Simulation summary

compound  case  theory  remark  hole barrier (interface that the polarization points toward) [eV]
VN/o-Hf0.5Zr0.5O2/VN stack in short circuit ((001)-oriented Pca2_1 film, N-terminated (111) electrodes)  cation-ordered monodomain film of 8 cation layers, rocksalt VN electrodes strained to the film lattice, sharp interfaces, P relative to cubic fluorite  HSE06 band edges on the r2SCAN+rVV10 line-up  this method missed its lab check; an electrode reconstructed; sensitive to spin  2.11